When BaNiO₂ (Cmcm) is calculated with r²SCAN+U, the spin polarisation of a current along its best direction is 0.0 %, the largest altermagnetic splitting is 0.00 eV and the mean altermagnetic splitting is 0.000 eV. We ran r2SCAN meta-GGA on Cu₄Au₂O₇ (C2) and found that its spin polarisation of a current along its best direction is 0.0 %, its largest altermagnetic splitting is 0.00 eV, its mean altermagnetic splitting is 0.000 eV and its lead of the best altermagnetic order over the best other is -3.6 meV per magnetic atom. We ran r²SCAN+U on triple perovskite Ba₃NiNb₂O₉ and found that its spin polarisation of a current along its best direction is 0.0 %, its largest altermagnetic splitting is 0.00 eV and its mean altermagnetic splitting is 0.000 eV. We ran r2SCAN meta-GGA on CuCl2 (P21/c) and found that its spin polarisation of a current along its best direction is 0.0 %, its largest altermagnetic splitting is 0.00 eV, its mean altermagnetic splitting is 0.000 eV and its lead of the best altermagnetic order over the best other is -24.3 meV per magnetic atom.